Simulation summary

Task: estimate the B2GP-PLYP-D3(BJ)//ωB97X-D3(BJ) result for the gas-phase dissociative ionization e⁻ + nBuNH2 → NH2CH2CH2 + C2H5⁺ + 2 e⁻ (parent molecule: butylamine) (remark: this method's mean absolute error is over its lab check's limit).
Answer: thermochemical threshold at 0 K 11.71 eV

Task: estimate the B2GP-PLYP-D3(BJ)//ωB97X-D3(BJ) result for dissociative electron ionisation of an isolated LaF molecule into La⁺, neutral F and 2 outgoing electrons (remark: not checked against measurements; an atom's spin-orbit lowering may be too small).
Answer: thermochemical threshold at 0 K 12.20 eV

Task: estimate the ωB97M-V//ωB97X-D3(BJ) result for the gas-phase dissociative ionization e⁻ + Hf(NH2)(NMe2)2 → Hf(NMe2)2⁺ + NH2 + 2 e⁻ (remark: not checked against measurements).
Answer: thermochemical threshold at 0 K 10.08 eV

Task: estimate the ωB97M-V//ωB97X-D3(BJ) result for the gas-phase electron–CrO₂F₂ collision process yielding the CrOF₂⁺ fragment ion, a neutral O atom and 2 free electrons (remark: not checked against measurements; unsure, as CCSD(T) disagrees; the double hybrid and the other functionals disagree).
Answer: thermochemical threshold at 0 K 14.79 eV

Task: estimate the B2GP-PLYP-D3(BJ)//ωB97X-D3(BJ) result for the gas-phase ion-pair formation e⁻ + TiCl3(acac) → TiCl3⁻ + acac⁺ (rearranged) + e⁻ (acac: acetylacetonato) (remark: not checked against measurements).
Answer: thermochemical threshold at 0 K 10.43 eV

Q: What does ωB97M-V//ωB97X-D3(BJ) give for the formation of the GeCl⁺/H⁻ ion pair in electron collisions with free GeHCl molecules (remark: not checked against measurements)?
A: The thermochemical threshold at 0 K is 9.32 eV.

Q: What does PBE0-D3(BJ)//ωB97X-D3(BJ) give for the gas-phase dissociative ionization e⁻ + Ru(allyl)(CO) → Ru(CO) + allyl⁺ + 2 e⁻ (remark: not checked against measurements)?
A: The thermochemical threshold at 0 K is 11.00 eV.

Task: estimate the B2GP-PLYP-D3(BJ)//ωB97X-D3(BJ) result for gas-phase negative ion formation via e⁻ + SnHI₂ → SnHI⁻ + I (remark: not checked against measurements).
Answer: thermochemical threshold at 0 K -0.15 eV

Task: estimate the CCSD(T)//ωB97X-D3(BJ) result for the gas-phase dissociative ionization e⁻ + BMe2(OMe) → BMe(OMe)⁺ + CH3 + 2 e⁻ (remark: not checked against measurements).
Answer: thermochemical threshold at 0 K 10.08 eV

Task: estimate the PBE0-D3(BJ)//ωB97X-D3(BJ) result for the gas-phase electron–SOCl collision process yielding the SO⁺ fragment ion, a neutral Cl atom and 2 free electrons (remark: not checked against measurements).
Answer: thermochemical threshold at 0 K 12.96 eV

Q: What does ωB97M-V//ωB97X-D3(BJ) give for the gas-phase electron–PH₂F collision process yielding the PHF⁺ fragment ion, a neutral H atom and 2 free electrons (remark: not checked against measurements)?
A: The thermochemical threshold at 0 K is 12.56 eV.

Q: What does B2GP-PLYP-D3(BJ)//ωB97X-D3(BJ) give for the gas-phase dissociative ionization e⁻ + Ge(OH)(Me-amd) → Ge(OH)⁺ + Me-amd + 2 e⁻ (Me-amd: N,N'-dimethylacetamidinato) (remark: not checked against measurements)?
A: The thermochemical threshold at 0 K is 10.65 eV.